DFT results

formula & space group & system & functional & remark & result \\
\hline
hydroxylated monoclinic HfO2(001), with 7.6 bridging OH per nm² & - & surface Hf atom (bonded to 5 O, and to F of the adsorbate; 1.2 Å below the adsorbate-free surface's top heavy atom) beside reacted XeF2 (split into Xe (with no bond to the surface) and 2 × F (on Hf)), coverage 0.95 per nm² & PBEsol ΔSCF on r2SCAN+rVV10 geometries & its lab check passed, but had no case like this; other products may be lower; less sure for a transition metal in a compound & Hf 4f7/2 chemical shift referenced to the substrate's own Hf 4f7/2 line 0.46 eV \\
α-cristobalite SiO2(101) with 4.9 OCH3 per nm² & - & etch step (*O)3Si(OCH3) + H2O(g) → (*O)2Si(OCH3)(OH) + *OH (H2O breaking the Si-O back bond), 1.63 nm² cell & r2SCAN+rVV10 & charges from the smooth valence density & atoms-in-molecules charge on the reacting silicon atom in the transition structure 3.24 e; atoms-in-molecules charge on the reacting hydrogen atom in the transition structure 0.66 e \\
4H-SiC & P63mc & P on C's site next to a vacancy of C, on the hexagonal site of C and the quasi-cubic site of C, net spin 0 μB at charge +1 and 1 μB at charge 0 & HSE06 & one charge is never the lowest (negative U) & mass-weighted lattice relaxation ΔQ between the +1 and 0 charge states 2.02 amu^½ Å; max. atomic displacement, +1/0 0.25 Å \\
α-Al$_2$O$_3$ & - & $\mathrm{Si_{Al}}$–$\mathrm{Zr_{Al}}$, charge -2, atom: Zr with 6 O at 1.99 to 2.25 Å, part of the defect & HSE06 ΔSCF on r2SCAN geometries & such values missed their lab check, which had only other elements; less sure, as charge may have moved towards the hole & Zr 3d core-level shift with respect to Zr_Al in the +1 charge state -3.44 eV \\
N$_2$ adsorbed on Ru(0001) precovered with 1,5-cyclooctadiene at 1.3 molecules per nm² & - & 1.59 nm² cell, cod: 1,5-cyclooctadiene & rev-vdW-DF2 & this method missed its lab check on clean surfaces; the clean surface's cell may differ in width & weakening of adsorption relative to the clean surface (positive if weaker) -0.03 eV \\
amorphous In-Ga-Zn oxide (In:Ga:Zn = 1:3:6) & - & Zn atom (bonded to 4 O at 1.92 to 2.05 Å) (the higher in coupling of 2 such), defect-free, quenched sample 7 & LAK on r2SCAN geometries & such values missed their lab check; a learned potential made the glass & electric quadrupole interaction constant C_Q(⁶⁷Zn) 27.9 MHz \\